With r²SCAN+rVV10, we obtain for the titanium zirconium niobium nitride Ti3ZrNb2N6 (P3m1) a density of states within about 0.4 eV of the Fermi energy of 0.409 states/eV per atom.
Calculations on CoNi3Si8 (Cmmm) (+1.6% uniaxial strain along [010]) with r²SCAN yield a density of states within about 0.4 eV of the Fermi energy of 0.161 states/eV per atom, an energy relative to the unstrained structure of 1.447 meV per atom and a uniaxial stress (tension positive) of 2.363 GPa.
Calculations on NbWMo2Se8 (Pmm2) with GFN1-xTB (tight binding) yield a density of states within about 0.4 eV of the Fermi energy of 0.304 states/eV per atom.
Calculations on the zirconium titanium nitride Zr3TiN4 (P4/mmm) with GGA-PBEsol yield a density of states within about 0.4 eV of the Fermi energy of 0.369 states/eV per atom.
With GGA-PBEsol, we obtain for TiZn2 (P63/mmc) a density of states within about 0.4 eV of the Fermi energy of 1.133 states/eV per atom and a largest atomic spin magnetic moment of 0.001 μB.
Calculations on KAsO3 (Fd-3m) with PBE+D3(BJ) (remark: doubtful) yield a density of states within about 0.4 eV of the Fermi energy of 0.049 states/eV per atom.
With GGA-PBEsol, we obtain for Ru2PS2Br (P2_1) ((001)-plane biaxial strain: +2.25%, cell clamped out of plane) (remark: doubtful: the average over energy may be far from the value at the Fermi level itself, and can even change the other way) a density of states within about 0.4 eV of the Fermi energy of 0.238 states/eV per atom.
Calculations on Mo3VS7Se (P3m1) ((0001)-plane biaxial strain: -1.5%, cell clamped out of plane) with DFT-LDA yield a density of states within about 0.4 eV of the Fermi energy of 0.225 states/eV per atom and a largest atomic spin magnetic moment of 0.001 μB.
Calculations on AuAg2CuIn12 (Pmm2) (at 0.5 GPa) with GGA-PBEsol yield a density of states within about 0.4 eV of the Fermi energy of 0.347 states/eV per atom.
Calculations on YInSnMoS8 (I-4m2) (pressure: 4.5 GPa) with GGA-PBEsol (remark: doubtful) yield a density of states within about 0.4 eV of the Fermi energy of 0.153 states/eV per atom.
With GGA-PBEsol, we obtain for the lithium cobalt phosphide LiCo6P4 (P-6m2) a density of states within about 0.4 eV of the Fermi energy of 0.593 states/eV per atom.
Calculations on PdNi intermetallic (Pmmn) (AFM, alternating (010) planes) with GGA-PBE (remark: doubtful) yield a density of states within about 0.4 eV of the Fermi energy of 1.938 states/eV per atom.
With r²SCAN+D3(BJ), we obtain for Nb3MoS7Se (P3m1) (remark: doubtful) a density of states within about 0.4 eV of the Fermi energy of 0.512 states/eV per atom.
With GGA-PBEsol, we obtain for V3AgZn8 (P4/mmm) a density of states within about 0.4 eV of the Fermi energy of 0.588 states/eV per atom, a spin polarization P close to the Fermi level of 2.61 % and a largest atomic spin magnetic moment of 1.653 μB.
With r²SCAN+rVV10, we obtain for W10GeSi5 (Fmm2) (+3.6% uniaxial strain along [010]) a density of states within about 0.4 eV of the Fermi energy of 0.526 states/eV per atom.
With optB86b-vdW, we obtain for LuPtBi intermetallic (P4/nmm) (remark: doubtful) a density of states within about 0.4 eV of the Fermi energy of 0.389 states/eV per atom.
With DFT-LDA, we obtain for Ta2Mo2SeTe7 (Pm) ((001)-plane biaxial strain: +1.5%) a density of states within about 0.4 eV of the Fermi energy of 0.479 states/eV per atom.
Calculations on LaMn2Li3 (P6/mmm) with GGA-PBEsol yield a density of states within about 0.4 eV of the Fermi energy of 0.795 states/eV per atom and a largest atomic spin magnetic moment of 3.352 μB.
With r²SCAN+SOC, we obtain for Mo5B2Si (T2) ((001)-plane biaxial strain: +1.2%) a density of states within about 0.4 eV of the Fermi energy of 0.596 states/eV per atom.
Calculations on Sr2NbRuO6 (I4/m) with RPBE (remark: doubtful) yield a density of states within about 0.4 eV of the Fermi energy of 0.289 states/eV per atom and a spin polarization P close to the Fermi level of -64.05 %.
With GGA-PBE, we obtain for the tantalum molybdenum nitride TaMo3N2 (C2/m) a density of states within about 0.4 eV of the Fermi energy of 0.531 states/eV per atom.
With GFN1-xTB (tight binding), we obtain for TaMo3S6Se2 (Imm2) (ε_[100] = +1%, uniaxial) a density of states within about 0.4 eV of the Fermi energy of 0.356 states/eV per atom.
Calculations on Au2O3I (R-3m) (pressure: 8 GPa) with GGA-PBEsol yield a density of states within about 0.4 eV of the Fermi energy of 0.679 states/eV per atom.
Calculations on Ru5Rh intermetallic (P-3m1) ((0001)-plane biaxial strain: +1.2%) with r²SCAN+rVV10 yield a density of states within about 0.4 eV of the Fermi energy of 0.872 states/eV per atom, an energy relative to the unstrained structure of 7.795 meV per atom and a mean biaxial stress (tension positive) of 7.594 GPa.